1. K₃Mo₂Cl₁₂ (space group P2): r2SCAN+U+rVV10 enthalpy of formation -1.47 eV per atom
2. CaHSBr (space group P63mc): r2SCAN+rVV10 enthalpy of formation -1.52 eV per atom
3. NdInTe₂ (space group Fd-3m), spin-restricted: DFT-PBE enthalpy of formation -0.98 eV per atom
4. Ti₃Te₄ (space group C2/m): DFT-PBE enthalpy of formation -0.72 eV per atom
5. Cs₂Os₂O₉ (space group P1), spin-restricted: DFT (r2SCAN) enthalpy of formation -1.34 eV per atom
6. CdFeF6 (space group P-31c): r2SCAN+U enthalpy of formation -2.24 eV per atom
7. Fe3O4 (space group Cm): r2SCAN+U enthalpy of formation -1.65 eV per atom; vs measured: Fe3O4 (magnetite, α, Fd-3m): formation enthalpy -1118.4 kJ/mol (298 K)
8. BiFe(BO3)2 (space group R-3): r2SCAN+U enthalpy of formation -2.13 eV per atom
9. TiRuTe (space group F-43m): DFT (r2SCAN) enthalpy of formation -0.69 eV per atom
10. NaB₃O₅ (space group Pc): DFT-PBE enthalpy of formation -2.36 eV per atom; vs measured: Na2B6O10 (phase not stated): formation enthalpy -1101.4 kcal/mol (298 K)
11. NiPtF6 (space group R-3): DFT-PBE enthalpy of formation -1.50 eV per atom
12. Bi₂CuGeO₆ (space group C2/c): DFT (r2SCAN) enthalpy of formation -1.28 eV per atom
13. AlP (space group Cmc2₁): hybrid DFT (HSE06) enthalpy of formation -0.69 eV per atom; vs measured: AlP (F-43m): formation enthalpy -166.5 kJ/mol (single crystal, 298 K)
14. Cs3Bi (space group Fm-3m): r2SCAN+rVV10 enthalpy of formation -0.54 eV per atom
15. CsNa₂Mn₃As₃ (space group P4/nmm): DFT (r2SCAN) enthalpy of formation -0.64 eV per atom
16. CoAsO₄ (space group P3₁21): hybrid DFT (HSE06) enthalpy of formation -1.23 eV per atom